First-principles data

When the (B(Si)–Fe(i)) defect complex in diamond cubic Si (charge 0, spin 3/2, about C3v symmetry, nucleus: Si with 4 Si at 2.35 to 2.36 Å, 4.54 Å from the atom with the most spin, mean of 3 alike) is calculated with r2SCAN on HSE06 geometries, the net unpaired spin inside the atomic Voronoi polyhedron is 0.005 electrons.